Simulation summary

the reaction Ru(dmbd)(CO)3* → Ru(dmbd)(CO)2* + CO* on Al-terminated RuAl(100) precovered with 14.9 Al per nm², 1.61 nm² cell, dmbd: 2,3-dimethylbutadiene; RPBE//rev-vdW-DF2 (remark: the saddle has no imaginary mode on a rigid slab; the surface itself rearranges; the layer is metastable; the saddle is mainly another motion than the bond's breaking); apparent activation energy relative to the gas-phase reactant 1.33 eV; transition-state energy relative to that on the clean surface, both referenced to the gas phase 0.23 eV
dissociation of adsorbed IrCl(CO)3 to adsorbed IrCl(CO)2 and CO on the Ir(111) surface with NH preadsorbed at a coverage of 5.8 nm⁻², 1.03 nm² cell; optB88-vdW//rev-vdW-DF2 (remark: the same calculation in rev-vdW-DF2 missed its lab check on clean surfaces' barriers; the layer rearranges into a higher form than its reference, and a lower one may exist); apparent activation energy relative to the gas-phase reactant -2.42 eV; transition-state energy relative to that on the clean surface, both referenced to the gas phase 0.79 eV
reaction Ru(C2H5)Cp(CO)2* → RuCp(CO)2* + C2H5* on Ru(10-15) precovered with 8.9 CO per nm², 1.69 nm² cell; optB88-vdW//rev-vdW-DF2 (remark: the same calculation in rev-vdW-DF2 missed its lab check on clean surfaces' barriers; the barrier may be far too high, as the path may not begin at the reactant's lowest pose; any barrier to entering the layer is left out); apparent activation energy relative to the gas-phase reactant -1.20 eV
reaction Al(EtCp)(CH3)2* → Al(CH3)2* + (EtCp)* on Al-terminated Ni2Al3(10-11); r2SCAN+rVV10//rev-vdW-DF2 (remark: the same calculation in rev-vdW-DF2 missed its lab check); apparent activation energy relative to the gas-phase reactant -2.09 eV